Calculated properties

When Hf4ZnSnN2 (hafnium zinc tin nitride) (P-6m2) is calculated with HSE06 (remark: doubtful: it includes the strain energy of another functional's geometry), the formation enthalpy is -1.0 eV/atom.
We ran PET-OMAD-S (machine-learned potential) on the Ti-Pd compound Ti3Pd (Cmcm) and found that its formation enthalpy is -0.3 eV/atom.
When Zn2Li2PSb (R3m) is calculated with RPA@r2SCAN (remark: doubtful: it includes the strain energy of another functional's geometry), the formation enthalpy is -0.5 eV/atom.
When the Nb-Ni-Pt compound Nb6NiPt (Pm-3) is calculated with LAK (remark: doubtful: it includes the strain energy of another functional's geometry), the formation enthalpy is -0.2 eV/atom.
When Pd2Cu2InSn (I4mm) is calculated with vdW-DF2, the formation enthalpy is -0.2 eV/atom.
We ran PET-OMAD-S (machine-learned potential) on Zn5CdSTe5 (Cm) and found that its formation enthalpy is -0.4 eV/atom.
When MgGa2O4 (Cmcm) is calculated with rMS-RPBEl (remark: doubtful: it includes the strain energy of another functional's geometry), the formation enthalpy is -1.9 eV/atom.
We ran RPA@PBEsol on the Ti-Ir-Al compound Ti2Ir3Al (P4/mmm) (remark: doubtful: it includes the strain energy of another functional's geometry) and found that its formation enthalpy is -0.9 eV/atom.
When NbHf3CN3 (Pm-3m) is calculated with PBEsol, the formation enthalpy is -1.5 eV/atom.
We ran LAK on ZnCdN12 (zinc cadmium nitride) (P1) (remark: doubtful: it includes the strain energy of another functional's geometry) and found that its formation enthalpy is 0.3 eV/atom.
When Ag2Na4Rb2SO3 (Pm) is calculated with HSE06, the formation enthalpy is -0.9 eV/atom.
When NaLaTe2 (sodium lanthanum telluride) (R3m) is calculated with PET-MAD-S 1.6 (machine-learned potential), the formation enthalpy is -1.6 eV/atom.